{"compound": "Mg2La", "space_group": "No. 194", "system": "neutral antisite La on the Mg sublattice (site 2 of 2), 36-atom simulation cell, La-rich chemical potentials", "method": "hybrid DFT (HSE06)", "remark": "doubtful: it includes the strain energy of another functional's geometry", "defect formation energy [eV]": 0.36}
{"compound": "WSn3S5Se3", "space_group": "No. 8", "system": "neutral antisite W on the Se sublattice (site 2 of 3), 24-site supercell, all Δμ = 0 relative to the elemental phases", "method": "hybrid DFT (HSE06)", "remark": "doubtful: it includes the strain energy of another functional's geometry", "defect formation energy [eV]": 3.97}
{"compound": "ordered Sn0.5Ge0.5", "space_group": "No. 8", "system": "neutral Sn-site vacancy (next to 3 Ge and 1 Sn), 36-atom simulation cell, Ge-rich chemical potentials", "method": "PET-MAD-S 1.6 (machine-learned potential)", "remark": "doubtful: a label or description may not fit the structure that was computed", "defect formation energy [eV]": 1.84}
{"compound": "ScRh3C", "space_group": "No. 221", "system": "neutral antisite Rh on the Sc sublattice, 35-site supercell, all Δμ = 0 relative to the elemental phases", "method": "DFT (PBEsol)", "defect formation energy [eV]": 5.03}
{"compound": "In5AlN6", "space_group": "No. 156", "system": "neutral In-site vacancy (site 4 of 5), 36-site supercell, all Δμ = 0 relative to the elemental phases", "method": "DFT-LDA", "remark": "doubtful: it includes the strain energy of another functional's geometry", "defect formation energy [eV]": 6.79}
{"compound": "Y2CuAl7", "space_group": "No. 99", "system": "neutral antisite Al on the Y sublattice (next to 16 Al), 30-site supercell, all Δμ = 0 relative to the elemental phases", "method": "hybrid DFT (HSE06)", "remark": "doubtful: it includes the strain energy of another functional's geometry", "defect formation energy [eV]": 3.10}
{"compound": "MgZn6O7", "space_group": "Imm2", "system": "neutral O vacancy (site 3 of 4), 28-atom cell, from the pure elements", "method": "SevenNet-0 (machine-learned potential)", "defect formation energy [eV]": 4.56}
{"compound": "ordered Hg0.4Zn0.6Se", "space_group": "No. 8", "system": "neutral interstitial Se, 30-site supercell, all Δμ = 0 relative to the elemental phases", "method": "DFT (PBEsol)", "defect formation energy [eV]": 1.67}
{"compound": "TaIr2Cu", "space_group": "No. 139", "system": "neutral Cu-site vacancy, 32-site supercell, all Δμ = 0 relative to the elemental phases", "method": "DFT (r2SCAN)", "defect formation energy [eV]": 1.57}
{"compound": "cubic CsCdCl3", "space_group": "Pm-3m", "system": "neutral Cs vacancy, 35-atom cell, from the pure elements", "method": "DFT (r2SCAN)", "defect formation energy [eV]": 6.21}
{"compound": "CaRuPd2Ga4", "space_group": "No. 166", "system": "neutral antisite Ga on the Pd sublattice, 32-site supercell, all Δμ = 0 relative to the elemental phases", "method": "DFT-LDA", "remark": "doubtful: it includes the strain energy of another functional's geometry", "defect formation energy [eV]": 0.83}
{"compound": "ZrCu4Zn", "space_group": "No. 216", "system": "neutral antisite Cu on the Zr sublattice, 24-site supercell, all Δμ = 0 relative to the elemental phases", "method": "DFT (PBEsol)", "defect formation energy [eV]": 1.77}
{"compound": "HfCu2Al", "space_group": "No. 194", "system": "neutral interstitial Cu, 32-site supercell, all Δμ = 0 relative to the elemental phases", "method": "DFT-LDA", "remark": "doubtful: it includes the strain energy of another functional's geometry", "defect formation energy [eV]": -0.19}
{"compound": "Ga8TeSe5S2", "space_group": "No. 1", "system": "neutral Ga-site vacancy (site 3 of 8), 32-site supercell, all Δμ = 0 relative to the elemental phases", "method": "N12", "remark": "doubtful: it includes the strain energy of another functional's geometry", "defect formation energy [eV]": 2.09}
{"compound": "MgLa2Au3Ga4", "space_group": "No. 115", "system": "neutral Ga-site vacancy (site 3 of 3), 30-site supercell, all Δμ = 0 relative to the elemental phases", "method": "AM05", "remark": "doubtful: it includes the strain energy of another functional's geometry", "defect formation energy [eV]": 1.49}
{"compound": "YZnSbO", "space_group": "No. 129", "system": "neutral interstitial Sb, 32-site supercell, all Δμ = 0 relative to the elemental phases", "method": "DFT (r2SCAN)", "defect formation energy [eV]": 3.29}
{"compound": "LaRhGa6", "space_group": "P4/mmm", "system": "neutral Rh vacancy, 32-atom cell, from the pure elements", "method": "PET-MAD-S 1.6 (machine-learned potential)", "defect formation energy [eV]": 2.38}
{"compound": "ScTiSnN", "space_group": "P63mc", "system": "neutral Ti-on-Sn antisite, 32-atom cell, from the pure elements", "method": "AM05", "remark": "doubtful: it includes the strain energy of another functional's geometry", "defect formation energy [eV]": 1.48}
{"compound": "MgRh2In", "space_group": "No. 123", "system": "neutral antisite In on the Rh sublattice, 32-site supercell, all Δμ = 0 relative to the elemental phases", "method": "SevenNet-l3i5 (machine-learned potential)", "defect formation energy [eV]": 1.29}
{"compound": "Cu5Zn6", "space_group": "No. 71", "system": "neutral Zn-site vacancy (11-fold site), 33-atom simulation cell, Cu-rich chemical potentials", "method": "DFT (r2SCAN)", "remark": "doubtful", "defect formation energy [eV]": 1.33}
{"compound": "Zr5Pb3As", "space_group": "No. 193", "system": "neutral antisite Pb on the Zr sublattice (7-fold site), 36-site supercell, all Δμ = 0 relative to the elemental phases", "method": "DFT-LDA", "remark": "doubtful: it includes the strain energy of another functional's geometry", "defect formation energy [eV]": 2.55}
{"compound": "Ag4Al3", "space_group": "No. 71", "system": "neutral N interstitial, 35-atom simulation cell, Ag-rich chemical potentials", "method": "DFT (PBEsol)", "defect formation energy [eV]": 0.25}
{"compound": "Hf4ZrS8Te2", "system": "neutral S-site vacancy (site 2 of 4) in a sheet, 30-site supercell, all Δμ = 0 relative to the elemental phases", "method": "DFT (PBEsol)", "defect formation energy [eV]": 3.51}
{"compound": "Zr5Sn3S", "space_group": "No. 193", "system": "neutral interstitial Sn, 36-site supercell, all Δμ = 0 relative to the elemental phases", "method": "DFT (r2SCAN)", "defect formation energy [eV]": 5.63}